Computed values

[PBEsol on r2SCAN+rVV10 geometries] rutile cell of 16 TiO2 formula units with 2 Ti replaced with Al and 1 O atom removed, lowest arrangement found, (110) film strained 50% of the way to the lattice of SnO2, space group Cm, the ideal rutile cell's axes a ≤ b (remark: not checked against measurements; the rutile cell can't hold a distortion that may lower it; for one orientation of the dopants): ⟨Z*_aa⟩ of Al = 4.01 e, site-averaged b-axis Born effective charge of aluminum = 4.01 e, ⟨Z*_cc⟩ of Al = 3.63 e, ⟨Z*_aa⟩ of Ti = 5.41 e, site-averaged b-axis Born effective charge of titanium = 5.41 e, ⟨Z*_cc⟩ of Ti = 6.40 e
[HSE06] an O vacancy with added 2 Cl near the interface of amorphous Al2O3 on amorphous InGaZnO4, 0.2 Å into the amorphous InGaZnO4 from interface 1 (remark: one site in one model): M_tot (spin) for charge state +2 = 0.00 μB
[PBEsol on HSE06 geometries] diamond cubic Si (Fd-3m), interstitial Ta, charge 0, spin 1/2, about C3v symmetry, nucleus: Si with 4 Si at 2.32 to 2.40 Å and 1 Ta at 2.52 Å, 2.52 Å from the atom with the most spin (remark: sensitive to the k-mesh): net spin within the atom's Voronoi cell = 0.026 electrons
[BEEF-vdW on rev-vdW-DF2 geometries] bare monoclinic HfO2(001), ordered monolayer of the phosphonic acid C4H11O3P (R-PO(OH)2 → RPO3H* + H*, R = butyl, H* on a surface anion), 3.79 molecules per nm², 1 per cell (remark: this kind of calculation missed its lab check; such changes were mostly too negative; includes a rearrangement of the surface): WF shift vs. uncoated substrate (flat-band vacuum-level step) = -1.53 eV
[transition-state theory on optB88-vdW//r2SCAN+rVV10] pristine (100) surface of TiN, tricarbonyl(trimethylenemethane)ruthenium adsorbed on a full inhibitor layer of butanethiol (bound by BuSH → C4H9S* + ½ H2; 5.6 per nm²), less one molecule per cell,, 1.78 nm² cell (remark: not checked against measurements; the reference layer relaxed to a lower form; with estimated vibrations): log10 of the molecular desorption rate constant in s⁻¹ at 150 °C = 11.7, log10 of the molecular desorption rate constant in s⁻¹ at 250 °C = 12.8
[r2SCAN on HSE06 geometries] β-Ga2O3 (C2/m), As on O's site, charge +2, spin 1/2, on the O site with 3 Ga at a mean 1.91 Å, about C1 symmetry, nucleus: O with 4 Ga at 1.89 to 2.14 Å, 3.03 Å from the atom with the most spin (remark: this charge is never the stable one): ¹⁷O NQCC = -2.58 MHz, net spin within the atom's Voronoi cell = 0.037 electrons
[r2SCAN with semicore states] reduced-density amorphous InGaZnO4 (ρ = 5.24 g cm⁻³), Ga atom (bonded to 4 O at 1.84 to 1.92 Å), defect-free, quenched sample 6 (remark: such values missed their lab check; a learned potential made the glass): ⁷¹Ga quadrupolar coupling constant C_Q = 16.1 MHz
[r2SCAN with semicore states] amorphous In-Ga-Zn oxide (In:Ga:Zn = 3:1:2), O atom (bonded to 1 Ga and 3 Zn at 1.92 to 2.02 Å), defect-free, quenched sample 3 (remark: such values missed their lab check; a learned potential made the glass): C_Q (e²qQ/h) of ¹⁷O = 0.74 MHz